compound & symmetry & case & method & remark & result \\
\hline
CN$_3$NbW$_3$ & P$\bar{6}$m2, hexagonal & point defect Mo$_\text{W}$, site fraction 1/9 & DFT (LDA) & - & DOS near E$_F$ (about ±0.4 eV) 0.351 states/eV per atom \\
Cl$_6$Cs$_2$KRh(110) surface & Fm$\bar{3}$m, cubic & 11.2-Å-thick slab & SG4 & - & electron affinity 3.9 eV \\
Pt2Ag3 & I4/mmm & - & EAM (force field) & - & mean atomic volume 16 Å³ per atom \\
Cd$_2$Hg(001) surface & I4/mmm, tetragonal & 8.7-Å-thick slab & DFT-r2SCAN & doubtful & electron work function 3.8 eV \\
BaCaGa & P4/nmm, tetragonal & point defect Ca$_\text{Ba}$ (q = 0), supercell size: 24 atoms & DFT-r2SCAN & - & DOS near E$_F$ (about ±0.4 eV) 1.209 states/eV per atom \\
Pd4GaAl3 & R3 & neutral N interstitial, 32-atom cell & DFT-r2SCAN & - & DOS near E$_F$ (about ±0.4 eV) 0.222 states/eV per atom \\
P$_{10}$Si$_7$Sr & P1, triclinic & point defect Ge$_\text{P}$ (site 3 of 10), site fraction 1/20 & DD-r2SCANH & - & calculated width of the largest electronic gap close to E$_F$ 0.874 eV; calculated gap between the highest occupied and lowest unoccupied levels 0.874 eV; total spin moment m$_s$ of the cell 1 μB; maximum atom-resolved spin moment 0.258 μB \\
Cu$_4$ScZr$_3$ & P4/mmm, tetragonal & - & SevenNet-0 (machine-learned potential) & - & elastic stiffness constant C$_{44}$ 32.98 GPa; Poisson's ratio (Voigt–Reuss–Hill average) 0.425; polycrystalline longitudinal elastic wave velocity v$_l$ 4.445 km/s; v$_t$ (polycrystal) 1.601 km/s; Debye temperature Θ$_D$ from the average sound velocity 208.7 K \\